Calculated properties

PBEsol+D3(BJ) gives monoclinic lithium silver gallium oxide (LiAg2Ga3O6) in C2/m an atomic volume of 11.4 Å³/atom. PET-OMat-S (machine-learned potential) gives orthorhombic Cd5Hg2S6Se in Imm2 an atomic volume of 26.9 Å³/atom.